Simulation summary

MACE-MPA-0 (machine-learned potential) run on Cs3NbO8 [#121] finished: lowest zone-centre optic mode frequency (negative when imaginary) = 49.48 cm^-1
PET-MAD-S 1.6 (machine-learned potential) run on WReO6, atomically thin sheet, biaxially strained in plane by +1.2% finished: lowest zone-centre optic mode frequency (negative when imaginary) = 44.56 cm^-1
GGA-PBEsol run on Pd5CdSe [#123] finished: lowest zone-centre optic mode frequency (negative when imaginary) = 87.77 cm^-1
r²SCAN run on Sb2Te3, sheet, -1% biaxial strain in its plane finished: lowest zone-centre optic mode frequency (negative when imaginary) = 45.44 cm^-1
SevenNet-l3i5 (machine-learned potential) run on antifluorite lithium selenide [#225] finished: lowest zone-centre optic mode frequency (negative when imaginary) = 256.3 cm^-1
GGA-PBEsol run on Sn2Si3 [#166], in the unit cell of Ge2Si3 finished: lowest zone-centre optic mode frequency (negative when imaginary) = -30.65 cm^-1
MACE-MPA-0 (machine-learned potential) run on Fe3PtPd4 [P4/mmm] finished: lowest zone-centre optic mode frequency (negative when imaginary) = 81.43 cm^-1
GGA-PBEsol run on YScN2 [#12], +1.6% [100] uniaxial strain finished: lowest zone-centre optic mode frequency (negative when imaginary) = 114.3 cm^-1
GGA-PBEsol run on lithium niobite [#194], (11-20) biaxial strain, ε = -2% finished: lowest zone-centre optic mode frequency (negative when imaginary) = 78.07 cm^-1, direction-averaged optical dielectric constant = 8.640, directionally averaged long-wavelength refractive index = 2.939
GFN1-xTB (tight binding) run on wurtzite BP [P63mc], -0.5% biaxial strain in the (0001) plane finished: lowest zone-centre optic mode frequency (negative when imaginary) = 191.8 cm^-1
GGA-PBE run on TlBi2 [#191] finished: lowest zone-centre optic mode frequency (negative when imaginary) = 34.43 cm^-1
rigid-ion Morse (force field) run on MgMnO2 [#156] finished: lowest zone-centre optic mode frequency (negative when imaginary) = 42.17 cm^-1